Task: estimate the DFT-PBEsol result for F2 Ge1 N2 Sr2 [P-3m1, trigonal].
Answer: conduction-band effective mass 0.63 m₀